Calculated properties

When diffusion of the interstitial H along the coincidence interface of tetragonal MoSi2(110) with Ti-terminated TiN(111) (4:9 coincidence cell, rotation angle 0.1°, TiN strained by 0.9% and 0.6%) is calculated with GGA-PBEsol (remark: the same calculation in r2SCAN missed its lab check; an idealized interface), the segregation energy of the defect from the MoSi2 lattice interior (negative = trapped at the boundary) is -1.26 eV.